We ran HSE06 on r2SCAN geometries on an O atom (neighbours Ga at 1.82 Å (which has 4 O), Zn at 1.90 Å (4 O), In at 2.18 Å (5 O); 3.05 Å from the defect) at an O vacancy (charge 0; the missing O was bonded to 2 Ga and 1 Zn; nearest metals Ga at 1.7 Å, Ga at 1.7 Å, Zn at 2.8 Å, Ga at 3.2 Å and Ga at 3.3 Å) in a-InGaZnO (In:Ga:Zn = 1:3:2) (remark: such values missed their lab check; a learned potential made the glass) and found that its ¹⁷O quadrupole coupling constant (C_Q) is 5.25 MHz and its EFG asymmetry parameter η is 0.66.
We ran LAK on r2SCAN geometries on an O atom (bonded to 2 In and 1 Ga; 2.93 Å from the defect) at an O vacancy holding one H (charge -1; as H on metal; the missing O was bonded to 1 In, 1 Ga and 1 Zn; nearest metals In at 1.7 Å, Ga at 1.8 Å, Ga at 2.7 Å, Ga at 3.1 Å and In at 3.7 Å) in amorphous In-Ga-Zn oxide (In:Ga:Zn = 3:2:1) (remark: such values missed their lab check; a learned potential made the glass; metals trap two of the electrons, and in HSE06 such forms are almost never as stable as charge +1; includes a lasting rearrangement of the glass) and found that its ¹⁷O quadrupole coupling constant (C_Q) is 3.88 MHz.
When an O atom (bonded to 1 In, 2 Ga and 1 Zn; 3.93 Å from the defect) at interstitial H (charge +1; as a hydroxyl; nearest metals Ga at 2.4 Å, Ga at 2.5 Å, Zn at 2.9 Å, In at 3.1 Å and Ga at 3.2 Å) in a-InGaZnO (In:Ga:Zn = 1:2:1) is calculated with HSE06 on r2SCAN geometries (remark: such values missed their lab check; a learned potential made the glass), the ¹⁷O quadrupole coupling constant (C_Q) is -2.26 MHz.
We ran HSE06 on r2SCAN geometries on an O atom (bonded to 3 Ga; 2.72 Å from the defect) at an O vacancy with one H 2.5 Å away (charge -1; as H on metal; the missing O was bonded to 3 Ga; the metals nearest to the vacant site are Ga at 1.1 Å, Ga at 1.6 Å, Ga at 2.5 Å, Ga at 3.1 Å and Ga at 3.4 Å) in amorphous Ga2O3 (remark: such values missed their lab check; a learned potential made the glass; metals trap two of the electrons) and found that its ¹⁷O quadrupole coupling constant (C_Q) is 6.71 MHz.
We ran LAK on r2SCAN geometries on an O atom (bonded to 1 In and 2 Zn; to 1 In and 3 Zn without the defect; 2.19 Å from the defect) at an O vacancy (charge 0; the missing O was bonded to 1 In and 3 Zn; nearest metals Zn at 1.7 Å, Zn at 1.8 Å, In at 2.2 Å, Zn at 2.7 Å and In at 3.0 Å) in indium zinc oxide (amorphous, 1 In per 2 Zn) (remark: such values missed their lab check; a learned potential made the glass; it may ionize in a larger cell; includes a lasting rearrangement of the glass) and found that its ¹⁷O quadrupole coupling constant (C_Q) is 3.81 MHz.
We ran DFT-r2SCAN on an O atom (bonded to 2 In and 2 Ga; 3.26 Å from the defect) at an O vacancy (charge 0; the missing O was bonded to 2 In and 1 Ga; nearest metals In at 1.6 Å, Ga at 1.6 Å, In at 2.3 Å, In at 3.2 Å and Ga at 3.5 Å) in indium gallium oxide (amorphous, 3 In per 1 Ga) (remark: such values missed their lab check; a learned potential made the glass) and found that its ¹⁷O quadrupole coupling constant (C_Q) is 2.83 MHz and its EFG asymmetry parameter η is 0.78.
When an O atom (bonded to 2 Ga and 1 Zn at 1.83 to 2.02 Å) in gallium zinc oxide (amorphous, 1 Ga per 5 Zn) (quenched structure 4, no defects) is calculated with LAK on r2SCAN geometries (remark: such values missed their lab check; a learned potential made the glass; the sign means little, as η is near 1), the ¹⁷O quadrupole coupling constant (C_Q) is -4.48 MHz.
When an O atom (bonded to 3 In; 2.78 Å from the defect) at interstitial H (charge +1; as a hydroxyl; nearest metals In at 2.5 Å, In at 2.6 Å, In at 2.7 Å, In at 2.8 Å and In at 2.9 Å) in In2O3 with an amorphous structure is calculated with LAK on r2SCAN geometries (remark: such values missed their lab check; a learned potential made the glass; the sign means little, as η is near 1), the ¹⁷O quadrupole coupling constant (C_Q) is -4.35 MHz.
We ran HSE06 on r2SCAN geometries on an O atom (bonded to 1 Ga and 2 Zn; to 1 Ga and 3 Zn without the defect; 2.63 Å from the defect) at interstitial H (charge -1; as a hydroxyl; nearest metals Ga at 2.4 Å, Ga at 2.6 Å, Ga at 2.6 Å, Zn at 2.7 Å and Zn at 2.8 Å) in a-InGaZnO (In:Ga:Zn = 1:1:4) (remark: such values missed their lab check; a learned potential made the glass; it may ionize in a larger cell; metals trap two of the electrons, and in HSE06 such forms are almost never as stable as charge +1; includes a lasting rearrangement of the glass) and found that its ¹⁷O quadrupole coupling constant (C_Q) is 3.94 MHz.
When an O atom (bonded to 4 Zn; 3.28 Å from the defect) at an O vacancy holding one H (charge +1; as H on metal; the missing O was bonded to 1 In and 3 Zn; nearest metals In at 2.0 Å, Zn at 2.1 Å, Zn at 2.3 Å, Zn at 3.1 Å and Zn at 3.2 Å) in indium zinc oxide (amorphous, 1 In per 5 Zn) is calculated with LAK on r2SCAN geometries (remark: such values missed their lab check; a learned potential made the glass), the ¹⁷O quadrupole coupling constant (C_Q) is 4.18 MHz.
We ran LAK on r2SCAN geometries on an O atom (bonded to 2 Ga and 1 Zn at 1.83 to 2.02 Å) in amorphous Ga-Zn oxide (Ga:Zn = 2:1) (defect-free, quenched sample 6) (remark: such values missed their lab check; a learned potential made the glass) and found that its ¹⁷O quadrupole coupling constant (C_Q) is 5.84 MHz.
When an O atom (bonded to 1 In, 2 Ga and 1 Zn; 3.65 Å from the defect) at interstitial H (charge -1; as H on metal; nearest metals In at 1.9 Å, In at 2.0 Å, Ga at 2.7 Å, In at 3.1 Å and Zn at 3.2 Å) in amorphous In-Ga-Zn oxide (In:Ga:Zn = 2:3:1) is calculated with HSE06 on r2SCAN geometries (remark: such values missed their lab check; a learned potential made the glass; usually not the lowest form at this charge; includes a lasting rearrangement of the glass), the ¹⁷O quadrupole coupling constant (C_Q) is -3.03 MHz.
We ran LAK on r2SCAN geometries on an O atom (bonded to 2 In and 2 Zn; to 1 In and 2 Zn without the defect; 3.04 Å from the defect) at interstitial H (charge -1; as a hydroxyl; nearest metals Zn at 2.5 Å, In at 2.6 Å, In at 2.6 Å, Zn at 2.7 Å and In at 2.9 Å) in indium zinc oxide (amorphous, 2 In per 1 Zn) (remark: such values missed their lab check; a learned potential made the glass; it may ionize in a larger cell; metals trap two of the electrons, and in HSE06 such forms are almost never as stable as charge +1; includes a lasting rearrangement of the glass) and found that its ¹⁷O quadrupole coupling constant (C_Q) is 1.77 MHz.
When an O atom (bonded to 4 In; 3.87 Å from the defect) at an O vacancy (charge +2; the missing O was bonded to 1 In and 2 Ga; nearest metals Ga at 2.1 Å, Ga at 2.2 Å, In at 2.8 Å, In at 3.4 Å and In at 3.5 Å) in amorphous In-Ga-Zn oxide (In:Ga:Zn = 3:1:1) is calculated with DFT-r2SCAN (remark: such values missed their lab check; a learned potential made the glass), the ¹⁷O quadrupole coupling constant (C_Q) is 1.93 MHz and the EFG asymmetry parameter η is 0.71.
We ran LAK on r2SCAN geometries on an O atom (bonded to 2 Ga and 1 Zn; 1.77 Å from the defect) at interstitial H (charge +1; as a hydroxyl; nearest metals Zn at 2.3 Å, Zn at 2.4 Å, Zn at 2.5 Å, Ga at 2.8 Å and Zn at 2.8 Å) in a-InGaZnO (In:Ga:Zn = 1:3:6) (remark: such values missed their lab check; a learned potential made the glass) and found that its ¹⁷O quadrupole coupling constant (C_Q) is -2.95 MHz.
We ran HSE06 on r2SCAN geometries on an O atom (bonded to 2 In, 1 Ga and 1 Zn; 2.57 Å from the defect) at an O vacancy (charge +2; the missing O was bonded to 3 In and 1 Ga; nearest metals In at 2.0 Å, In at 2.2 Å, Ga at 2.4 Å, In at 2.8 Å and Zn at 3.6 Å) in low-density amorphous InGaZnO4 (4.75 g/cm³) (remark: such values missed their lab check; a learned potential made the glass; includes a lasting rearrangement of the glass; the sign means little, as η is near 1) and found that its ¹⁷O quadrupole coupling constant (C_Q) is 2.00 MHz.
We ran DFT-r2SCAN on an O atom (bonded to 2 In and 1 Ga; 2.60 Å from the defect) at an O vacancy holding one H (charge -1; as H on metal; the missing O was bonded to 2 In and 2 Ga; nearest metals In at 1.9 Å, Ga at 1.9 Å, Ga at 2.1 Å, In at 2.6 Å and Ga at 3.5 Å) in amorphous In-Ga oxide (In:Ga = 2:1) (remark: such values missed their lab check; a learned potential made the glass; metals trap two of the electrons, and in HSE06 such forms are almost never as stable as charge +1) and found that its ¹⁷O quadrupole coupling constant (C_Q) is 4.91 MHz and its EFG asymmetry parameter η is 0.48.
When an O atom (bonded to 2 In and 1 Ga; 3.53 Å from the defect) at interstitial H (charge -1; as a hydroxyl; nearest metals In at 2.5 Å, In at 2.5 Å, In at 2.6 Å, In at 2.8 Å and Ga at 3.0 Å) in indium gallium oxide (amorphous, 1 In per 1 Ga) is calculated with HSE06 on r2SCAN geometries (remark: such values missed their lab check; a learned potential made the glass; metals trap two of the electrons, and in HSE06 such forms are almost never as stable as charge +1; includes a lasting rearrangement of the glass), the ¹⁷O quadrupole coupling constant (C_Q) is 6.04 MHz.
We ran LAK on r2SCAN geometries on an O atom (bonded to 1 In, 1 Ga and 2 Zn at 1.83 to 2.37 Å) in amorphous In-Ga-Zn oxide (In:Ga:Zn = 4:1:1) (defect-free, quenched sample 5) (remark: such values missed their lab check; a learned potential made the glass) and found that its ¹⁷O quadrupole coupling constant (C_Q) is 3.35 MHz.
We ran LAK on r2SCAN geometries on an O atom (bonded to 3 In and 1 Zn at 1.97 to 2.30 Å) in amorphous In-Zn oxide (In:Zn = 5:1) (defect-free, quenched sample 5) (remark: such values missed their lab check; a learned potential made the glass) and found that its ¹⁷O quadrupole coupling constant (C_Q) is -1.86 MHz.
We ran HSE06 on r2SCAN geometries on an O atom (bonded to 2 In and 2 Zn; 3.49 Å from the defect) at interstitial H (charge +1; as a hydroxyl; nearest metals In at 2.6 Å, In at 2.6 Å, Zn at 2.7 Å, Zn at 2.7 Å and In at 3.0 Å) in a-InGaZnO (In:Ga:Zn = 5:1:6) (remark: such values missed their lab check; a learned potential made the glass) and found that its ¹⁷O quadrupole coupling constant (C_Q) is -3.03 MHz.
We ran r2SCAN with semicore states on an O atom (bonded to 1 In and 3 Zn at 1.89 to 2.11 Å) in indium zinc oxide (amorphous, 1 In per 3 Zn) (quenched structure 6, no defects) (remark: such values missed their lab check; a learned potential made the glass; the sign means little, as η is near 1) and found that its ¹⁷O quadrupole coupling constant (C_Q) is 2.16 MHz.
We ran r2SCAN with semicore states on an O atom (bonded to 2 Ga and 1 Zn at 1.81 to 1.97 Å) in gallium zinc oxide (amorphous, 1 Ga per 1 Zn) (quenched structure 4, no defects) (remark: such values missed their lab check; a learned potential made the glass) and found that its ¹⁷O quadrupole coupling constant (C_Q) is 4.97 MHz.
When an O atom (bonded to 1 In and 2 Ga at 1.83 to 2.20 Å) in amorphous In-Ga oxide (In:Ga = 1:2) (defect-free, quenched sample 5) is calculated with LAK on r2SCAN geometries (remark: such values missed their lab check; a learned potential made the glass), the ¹⁷O quadrupole coupling constant (C_Q) is 3.40 MHz.
We ran r2SCAN with semicore states on an O atom (bonded to 3 Ga at 1.80 to 2.03 Å) in a-InGaZnO (In:Ga:Zn = 1:4:1) (quenched structure 6, no defects) (remark: such values missed their lab check; a learned potential made the glass) and found that its ¹⁷O quadrupole coupling constant (C_Q) is 4.90 MHz.
When an O atom (bonded to 1 In, 1 Ga and 2 Zn at 1.88 to 2.27 Å) in a-InGaZnO (In:Ga:Zn = 2:1:2) (quenched structure 5, no defects) is calculated with r2SCAN with semicore states (remark: such values missed their lab check; a learned potential made the glass; the sign means little, as η is near 1), the ¹⁷O quadrupole coupling constant (C_Q) is -2.58 MHz.
We ran LAK on r2SCAN geometries on an O atom (bonded to 1 Ga and 2 Zn at 1.81 to 1.95 Å) in gallium zinc oxide (amorphous, 1 Ga per 2 Zn) (quenched structure 5, no defects) (remark: such values missed their lab check; a learned potential made the glass) and found that its ¹⁷O quadrupole coupling constant (C_Q) is 3.96 MHz.
We ran DFT-r2SCAN on an O atom (bonded to 1 In, 1 Ga and 2 Zn; 3.60 Å from the defect) at an O vacancy holding one H (charge -1; as H on metal; the missing O was bonded to 1 In and 3 Zn; nearest metals Zn at 1.7 Å, In at 1.8 Å, Zn at 2.2 Å, Zn at 2.5 Å and Zn at 3.5 Å) in amorphous In-Ga-Zn oxide (In:Ga:Zn = 1:1:2) (remark: such values missed their lab check; a learned potential made the glass; it may ionize in a larger cell; metals trap two of the electrons, and in HSE06 such forms are almost never as stable as charge +1) and found that its ¹⁷O quadrupole coupling constant (C_Q) is -2.08 MHz and its EFG asymmetry parameter η is 0.82.
We ran HSE06 on r2SCAN geometries on an O atom (bonded to 3 Ga and 1 Zn; to 3 Ga without the defect; 3.50 Å from the defect) at an O vacancy holding one H (charge +1; as H on metal; the missing O was bonded to 3 Ga; nearest metals Ga at 1.6 Å, Ga at 2.0 Å, Ga at 3.0 Å, Ga at 3.1 Å and Zn at 3.3 Å) in amorphous Ga-Zn oxide (Ga:Zn = 5:1) (remark: such values missed their lab check; a learned potential made the glass; includes a lasting rearrangement of the glass) and found that its ¹⁷O quadrupole coupling constant (C_Q) is 4.08 MHz.
When an O atom (bonded to 1 Ga and 2 Zn; to 1 In, 1 Ga and 2 Zn without the defect; 3.07 Å from the defect) at two interstitial H from a split H2 (charge 0; as one H on metal and a hydroxyl; the metals nearest to either H are Zn at 1.7 Å, Zn at 1.8 Å, Zn at 2.2 Å, In at 2.6 Å and In at 2.8 Å) in a-InGaZnO (In:Ga:Zn = 2:1:3) is calculated with LAK on r2SCAN geometries (remark: such values missed their lab check; a learned potential made the glass), the ¹⁷O quadrupole coupling constant (C_Q) is 1.86 MHz.
We ran DFT-r2SCAN on an O atom (bonded to 1 In and 2 Ga; 2.72 Å from the defect) at an O vacancy with one H 3.4 Å away (charge -1; as H on metal; the missing O was bonded to 3 In and 1 Zn; the metals nearest to the vacant site are Ga at 1.6 Å, In at 1.7 Å, In at 2.4 Å, Zn at 3.0 Å and In at 3.6 Å) in a-InGaZnO (In:Ga:Zn = 2:1:1) (remark: such values missed their lab check; a learned potential made the glass; metals trap two of the electrons, and in HSE06 such forms are almost never as stable as charge +1) and found that its ¹⁷O quadrupole coupling constant (C_Q) is 4.72 MHz and its EFG asymmetry parameter η is 0.57.
We ran LAK on r2SCAN geometries on an O atom (bonded to 3 In and 1 Zn; 3.91 Å from the defect) at interstitial H (charge -1; as H on metal; nearest metals In at 1.9 Å, In at 2.1 Å, Ga at 2.3 Å, Ga at 2.6 Å and In at 2.8 Å) in amorphous In-Ga-Zn oxide (In:Ga:Zn = 10:1:1) (remark: such values missed their lab check; a learned potential made the glass; usually not the lowest form at this charge) and found that its ¹⁷O quadrupole coupling constant (C_Q) is -2.45 MHz.